First-principles data

Task: estimate the r²SCAN result for SnAgF6 in P-1.
Answer: density 4.86 g cm⁻³, energy relative to the most stable decomposition products -33 meV/atom and cohesive energy E_c 3.60 eV atom⁻¹

Q: What does GGA-PBE give for TiVMo2 in F-43m?
A: The density is 7.91 g cm⁻³, the energy relative to the most stable decomposition products is 28 meV/atom, the cohesive energy E_c is 5.89 eV atom⁻¹ and the density of states at the Fermi energy is 1.32 per eV per atom.

Q: What does r²SCAN give for Co2C3N6 in R-3c?
A: The magnetic moment is 0.00 μB/atom.

Task: estimate the GGA-PBE result for Al2CoO4 in Fd-3m.
Answer: mean atomic volume 9.7 A^3/atom

Q: What does HSE give for Ba4Bi2Te in I4/mmm?
A: The mean atomic volume is 52.2 A^3/atom.

Task: estimate the r²SCAN result for Y2Ni3Si5 in Ibam.
Answer: mean atomic volume 14.9 A^3/atom

Q: What does HSE give for BaAlBO4 in P63?
A: The computed energy band gap is 6.33 eV.

Q: What does GGA-PBEsol give for Be2Ti5B4 in Immm?
A: The density is 4.26 g cm⁻³ and the density of states at the Fermi energy is 0.38 per eV per atom.

Q: What does r²SCAN+rVV10 give for Fe8Gd8Br3 in P3m1?
A: The density is 7.45 g cm⁻³, the energy relative to the most stable decomposition products is 87 meV/atom, the cohesive energy E_c is 4.49 eV atom⁻¹ and the density of states at the Fermi energy is 0.33 per eV per atom.

Task: estimate the GGA-PBE result for MnRe2B3 in Cmcm (no spin).
Answer: mean atomic volume 9.5 A^3/atom

Task: estimate the GGA-PBE result for MnRbTe2 in I-4m2.
Answer: mean atomic volume 35.5 A^3/atom

Q: What does r²SCAN+rVV10 give for BiNa2Cs in Pmmn?
A: The mean atomic volume is 39.8 A^3/atom.

Task: estimate the GGA-PBE result for Sn2Pt13Ir2Hf3 in P4mm.
Answer: E_form -0.75 eV atom⁻¹

Q: What does derived from PBE and from the RPA on formation and cohesion (on PBE's orbitals) give for rock-salt VN in Fm-3m?
A: The formation energy correction (RPA) is -0.05 eV atom⁻¹.

Task: estimate the r²SCAN+U+rVV10 result for W2Mn3Br12 in C2/m.
Answer: density 4.97 g cm⁻³

Q: What does HSE give for SrMg(CO3)2 in R32?
A: The computed min. direct gap is 6.96 eV, the density is 3.30 g cm⁻³ and the energy relative to the most stable decomposition products is 28 meV/atom.

Q: What does r²SCAN give for Os4W3B3 in P6_3mc?
A: The magnetic moment is 0.00 μB/atom.

Q: What does an optimally tuned hybrid with spin-orbit coupling give for CuYOSe in R-3m?
A: The computed energy band gap is 2.47 eV.
Experimentally, CuYOSe (tetragonal, P4/nmm) has an optical gap of 2.58 eV (powder, direct, diffuse reflection).

Q: What does r²SCAN+U give for RbV3O6 in P21/c (remark: the magnetic order is undecided)?
A: The magnetic moment is 0.40 μB/atom.

Task: estimate the r²SCAN result for Pd2MnGa in I4/mmm.
Answer: magnetic moment 1.09 μB/atom

Q: What does HSE give for LiNaSiO3 in Cc?
A: The computed energy band gap is 6.31 eV.

Q: What does r²SCAN give for InNa5S4 in P2_12_12?
A: The mean atomic volume is 24.4 A^3/atom.

Task: estimate the r²SCAN+U result for FeNa4OF4 in P2_1/m.
Answer: density 3.35 g cm⁻³ and energy relative to the most stable decomposition products 65 meV/atom

Task: estimate the r²SCAN+rVV10 result for Bi3MgScLi4 in C222_1.
Answer: magnetic moment 0.00 μB/atom